DFT results

rev-vdW-DF2 run on CH3CHOH adsorbed on Rh(111) precovered with 1.3 hfac per nm², 1.57 nm² cell, hfac: hexafluoroacetylacetonate (remark: this method missed its lab check on clean surfaces; the clean surface's cell may differ in width) finished: coverage-induced change in adsorption energy from the clean surface (positive if weaker) = -0.29 eV